{"formula": "reactant complex of the gas-phase reaction HfCpCl3 + Si(OH)(CH3)(OSiH3)2 → Hf(OSi(CH3)(OSiH3)2)CpCl2 + HCl", "case": "singlet; second reactant: a molecular model of a silanol beside a methyl; surface modeled: a low-k organosilicate", "xc": "ωB97M-V//ωB97X-D3(BJ)", "remark": "not checked against measurements", "H(298 K) − ΣH(free reactants, 298 K) [kJ/mol]": -65.6}
{"formula": "exit-channel complex of the gas-phase WO2Cl2 + SiH3 → WO2Cl + SiH3Cl abstraction", "case": "S = 1/2", "xc": "PBE0-D3(BJ)//ωB97X-D3(BJ)", "remark": "not checked against measurements; strong spin-orbit coupling is left out", "H(298 K) − ΣH(free reactants, 298 K) [kJ/mol]": -44.6}